## Rb2NaZn2H5C4O14 (space group P21/c)
r²SCAN with spin–orbit coupling results
valence spin splitting: 0.00 meV
valence spin splitting coefficient α: 0.00 eV Å
conduction spin splitting: 0.00 meV
conduction spin splitting coefficient α: 0.00 eV Å

## BaCa4Zn (space group P4/mmm)
r²SCAN results
permittivity at 633 nm (ε1): -8.6
permittivity at 633 nm (ε2): 7.1

## La2MgRh3As4 (space group P-4m2)
r²SCAN results
unscreened plasma energy of free electrons: 3.79 eV
least unscreened plasma energy over polarisations: 2.54 eV
lowest plasmon: 16.16 eV
sunlight absorbed by an opaque piece: 50 %
daylight through a 10 nm film: 37 %
width of hyperbolic range: 0.00 eV

## Li5URh6 (space group Cmmm)
r²SCAN results
mean Bader charge (Li): 0.84 e
mean Bader charge (U): 1.10 e
mean Bader charge (Rh): -0.88 e

## Heusler Pd2ZrAl (space group Fm-3m)
r²SCAN results
plasma frequency: 4.69 eV
rms Fermi velocity: 4.69 ×10⁵ m/s
resistivity times mean free path: 11.0 ×10⁻¹⁶ Ω m²

## KMgAsO4·6H2O (space group Pmn2_1)
r²SCAN+rVV10 results
electrons per atom (filled shells, As 4p): 1.2
band centre from the valence band top (filled shells, As 4p): -3.61 eV
electrons per atom (filled shells, O 2p): 5.1
band centre from the valence band top (filled shells, O 2p): -2.76 eV

## Sc2GaN (space group R-3m)
r²SCAN results
states at the Fermi level: 0.46 per eV per atom

## ScZr2Mn9 (space group C2)
r²SCAN results
electrons per atom (filled shells, Sc 3d): 1.9
band centre from the Fermi level (filled shells, Sc 3d): -1.66 eV
electrons per atom (filled shells, Zr 4d): 3.3
band centre from the Fermi level (filled shells, Zr 4d): -1.74 eV
electrons per atom (filled shells, Mn 3d): 5.6
band centre from the Fermi level (filled shells, Mn 3d): -3.13 eV

## LiLaGe (space group P-62m)
r²SCAN results
permittivity at 633 nm (ε1): 13
permittivity at 633 nm (ε2): 26

## YAg3 (space group Pm-3n)
r²SCAN results
mean interband ε2 from 800 to 2500 nm: 23

## TlMg(SO4)2 (space group R-3)
r²SCAN results
electrons per atom (filled shells, Tl 6s): 1.5
band centre from the valence band top (filled shells, Tl 6s): -2.88 eV
electrons per atom (filled shells, Tl 6p): 0.6
band centre from the valence band top (filled shells, Tl 6p): -3.89 eV
electrons per atom (filled shells, S 3p): 1.2
band centre from the valence band top (filled shells, S 3p): -6.28 eV

## SrMgZn (space group P4/nmm)
r²SCAN results
quadrupole coupling size (Mg): 0.472 MHz
highest NQR line (Mg): 0.142 MHz
field gradient Vzz (Zn): -0.30 ×10²¹ V/m²
field gradient's asymmetry (Zn): 0.00
quadrupole coupling size (Zn): 0.879 MHz
highest NQR line (Zn): 0.264 MHz

## Ho2Co3Ga9 (space group Cmcm)
r²SCAN results
states at the Fermi level per eV per atom of its element (Ho 5d): 0.46
states at the Fermi level per eV per atom of its element (Co 3d): 0.73
states at the Fermi level per eV per atom of its element (Ga 4s): 0.022
states at the Fermi level per eV per atom of its element (Ga 4p): 0.16

## BaMgIn2Al (space group I-4m2)
r²SCAN results
electrons per atom (filled shells, Al 3p): 2.4
band centre from the Fermi level (filled shells, Al 3p): -2.76 eV

## Cu7Ag (space group C2/m)
r²SCAN results
field gradient Vzz (Ag): 1.29 ×10²¹ V/m²
field gradient's asymmetry (Ag): 0.65

## L12 Cu3Al
r²SCAN results
plasma frequency: 9.27 eV
rms Fermi velocity: 11.9 ×10⁵ m/s
resistivity times mean free path: 6.91 ×10⁻¹⁶ Ω m²